{"formula": "bare (10-10) β-Si3N4", "case": "intact adsorbed SiMe3(NMe2), at a coverage of 0.76/nm²", "xc": "r2SCAN on r2SCAN+rVV10 geometries", "remark": "a bond of the surface opens", "change in vacuum level on adsorption (after minus before) [eV]": -1.53}
{"formula": "bare GaAs (110) substrate", "case": "adsorbed product of the step Ti(NMe2)4 → Ti(NMe2)3* + NMe2*, at a coverage of 0.74/nm²", "xc": "r2SCAN on r2SCAN+rVV10 geometries", "remark": "the product may have lower forms", "change in vacuum level on adsorption (after minus before) [eV]": -1.34}
{"formula": "non-crystalline SiO2 carrying 4.1 fluorine atoms per nm² of surface", "case": "reacted CF2 (inserted into a surface Si-O bond), at a coverage of 0.69/nm²", "xc": "r2SCAN on r2SCAN+rVV10 geometries", "remark": "one small patch, and a learned potential made the glass; the surface is metastable, as it has a lower form; other products may be lower", "change in vacuum level on adsorption (after minus before) [eV]": 0.13}
{"formula": "fluorinated m-HfO2(-111) at a coverage of 18.3 F atoms nm⁻²", "case": "intact adsorbed SiH2(NHtBu)2, at a coverage of 0.76/nm²", "xc": "r2SCAN on r2SCAN+rVV10 geometries", "remark": "the surface is metastable, as it has a lower form; a bond of the surface opens", "change in vacuum level on adsorption (after minus before) [eV]": -0.72}
{"formula": "GaN(0001) slab with a mixed top termination of 75% Ga–OH and 25% Ga–H2O", "case": "adsorbed product of the step O-H* + ZnEt2 → O-ZnEt* + C2H6, at a coverage of 0.95/nm²", "xc": "r2SCAN on r2SCAN+rVV10 geometries", "remark": "the slab has an unscreened polarization field; the surface is metastable, as it has a lower form; the product may have lower forms", "change in vacuum level on adsorption (after minus before) [eV]": 0.29}
{"formula": "hydroxylated m-ZrO2(-111) slab with 4.5 bridge-bonded OH per nm² of surface", "case": "adsorbed product of the step (O)2Zr(NEtMe)2* + H2O → (O)2Zr(NEtMe)(OH)* + HNEtMe (earlier: Zr(NEtMe)4 binds at O-H and loses NEtMe as HNEtMe, then the grafted group loses NEtMe as HNEtMe to another O-H), at a coverage of 0.75/nm²", "xc": "r2SCAN on r2SCAN+rVV10 geometries", "remark": "the product may have lower forms", "change in vacuum level on adsorption (after minus before) [eV]": -0.14}